With r2SCAN on HSE06 geometries, we obtain for the point defect Sc_Hf in monoclinic hafnium oxide (charge +1, spin 1, about C1 symmetry, nucleus: O with 2 Hf at 2.04 to 2.07 Å and 1 Sc at 2.16 Å, 2.56 Å from the atom with the most spin) (remark: a lower, rearranged state exists) a C_Q(¹⁷O) of -2.33 MHz and a Voronoi spin population of the atom of 0.130 electrons.